DFT results

Calculations on Sr2FeScO5 (Ima2) with r2SCAN+U yield a crystallographic density Dx of 4.58 g/cm³ and a formation energy with respect to competing phases of -1 meV per atom. With r2SCAN meta-GGA, we obtain for CsLa3Ir3Si10 (Amm2) a crystallographic density Dx of 6.79 g/cm³, a formation energy with respect to competing phases of 45 meV per atom, an atomization energy per atom of 5.50 eV/atom and a density of states at the Fermi level of 0.32 per eV per atom. Calculations on Co2ZrGe (P63/mmc) with r2SCAN meta-GGA yield a crystallographic density Dx of 8.07 g/cm³, a formation energy with respect to competing phases of 130 meV per atom, an atomization energy per atom of 5.14 eV/atom and a density of states at the Fermi level of 0.40 per eV per atom. With r2SCAN meta-GGA, we obtain for Ta5Mo2C8 (I4/mmm) a crystallographic density Dx of 11.60 g/cm³, a formation energy with respect to competing phases of 293 meV per atom, an atomization energy per atom of 7.67 eV/atom and a density of states at the Fermi level of 0.37 per eV per atom. With r2SCAN meta-GGA, we obtain for NaZr4N6 (Cmcm) a crystallographic density Dx of 5.36 g/cm³, a formation energy with respect to competing phases of 194 meV per atom and an atomization energy per atom of 6.22 eV/atom. Calculations on Bi4SbS7 (Cm) with r2SCAN+rVV10 yield a crystallographic density Dx of 6.44 g/cm³, a formation energy with respect to competing phases of 87 meV per atom, an atomization energy per atom of 3.21 eV/atom and a density of states at the Fermi level of 0.31 per eV per atom. With r2SCAN meta-GGA, we obtain for GaAlO3 (R3c) a crystallographic density Dx of 5.32 g/cm³, a formation energy with respect to competing phases of 15 meV per atom and an atomization energy per atom of 5.67 eV/atom. Calculations on Ca3Sn2O7 (Amm2) with r2SCAN meta-GGA yield a crystallographic density Dx of 4.94 g/cm³, a formation energy with respect to competing phases of 52 meV per atom and an atomization energy per atom of 5.30 eV/atom. With r2SCAN meta-GGA, we obtain for ZrGeTe (P4/nmm) a crystallographic density Dx of 6.76 g/cm³, an atomization energy per atom of 4.84 eV/atom and a density of states at the Fermi level of 0.216 per eV per atom. When ZrGeTe (P4/nmm) is measured, the density is 7.66 g/cm³ (tetragonal, X-ray density). Calculations on Ni8P8H (P1) (no spin) with r2SCAN meta-GGA yield a crystallographic density Dx of 5.85 g/cm³, an atomization energy per atom of 4.30 eV/atom and a density of states at the Fermi level of 0.273 per eV per atom. With r2SCAN+rVV10, we obtain for SrZnSb2 (Pnma) a crystallographic density Dx of 5.96 g/cm³, a formation energy with respect to competing phases of -13 meV per atom, an atomization energy per atom of 3.00 eV/atom and a density of states at the Fermi level of 0.05 per eV per atom. With r2SCAN meta-GGA, we obtain for Ga4RhN5 (P-4m2) a crystallographic density Dx of 6.50 g/cm³, a formation energy with respect to competing phases of 154 meV per atom, an atomization energy per atom of 4.46 eV/atom and a density of states at the Fermi level of 0.10 per eV per atom. Calculations on Ni6Pt10B (I4/mmm) with r2SCAN meta-GGA yield a crystallographic density Dx of 16.55 g/cm³, a formation energy with respect to competing phases of 77 meV per atom, an atomization energy per atom of 5.43 eV/atom and a density of states at the Fermi level of 0.97 per eV per atom. With r2SCAN+rVV10, we obtain for Ac2CoSi (P-3m1) a crystallographic density Dx of 7.63 g/cm³, a formation energy with respect to competing phases of 70 meV per atom, an atomization energy per atom of 4.71 eV/atom and a density of states at the Fermi level of 0.66 per eV per atom. Calculations on La5Au2Bi3Sb2 (R3m) with r2SCAN+D4 yield a crystallographic density Dx of 8.47 g/cm³, a formation energy with respect to competing phases of 13 meV per atom and a density of states at the Fermi level of 0.11 per eV per atom. With r2SCAN meta-GGA, we obtain for Ba3BeO3(O2) (P21/m) a crystallographic density Dx of 5.00 g/cm³, a formation energy with respect to competing phases of 59 meV per atom and an atomization energy per atom of 5.23 eV/atom. With r2SCAN meta-GGA, we obtain for NaBaSnTaO6 (P4/nmm) a crystallographic density Dx of 6.99 g/cm³, a formation energy with respect to competing phases of 17 meV per atom and an atomization energy per atom of 5.80 eV/atom. Calculations on W2NiPt3 (Pm) with r2SCAN meta-GGA yield a crystallographic density Dx of 19.28 g/cm³, a formation energy with respect to competing phases of 12 meV per atom, an atomization energy per atom of 6.54 eV/atom and a density of states at the Fermi level of 0.43 per eV per atom. Calculations on CeThO4 (P-3m1) with r2SCAN+rVV10 yield a crystallographic density Dx of 8.69 g/cm³ and an atomization energy per atom of 7.63 eV/atom. Calculations on LiIrPd3Zn3 (R-3m) with r2SCAN meta-GGA yield a crystallographic density Dx of 10.99 g/cm³, a formation energy with respect to competing phases of 9 meV per atom, an atomization energy per atom of 3.69 eV/atom and a density of states at the Fermi level of 0.18 per eV per atom. With r2SCAN meta-GGA, we obtain for Zr3MoSi4O16 (Pmm2) a crystallographic density Dx of 4.71 g/cm³, a formation energy with respect to competing phases of 78 meV per atom and an atomization energy per atom of 6.73 eV/atom. With r2SCAN meta-GGA, we obtain for Y2Zr5N8 (R-3m) a crystallographic density Dx of 6.39 g/cm³, a formation energy with respect to competing phases of 113 meV per atom, an atomization energy per atom of 6.82 eV/atom and a density of states at the Fermi level of 0.11 per eV per atom. Calculations on Ca3Zn2Ge3 (Cmcm) with r2SCAN meta-GGA yield a crystallographic density Dx of 4.53 g/cm³, a formation energy with respect to competing phases of 49 meV per atom, an atomization energy per atom of 3.21 eV/atom and a density of states at the Fermi level of 0.08 per eV per atom. Calculations on Pd2PtAl6 (Immm) with r2SCAN meta-GGA yield a crystallographic density Dx of 6.13 g/cm³, a formation energy with respect to competing phases of 29 meV per atom, an atomization energy per atom of 4.68 eV/atom and a density of states at the Fermi level of 0.36 per eV per atom.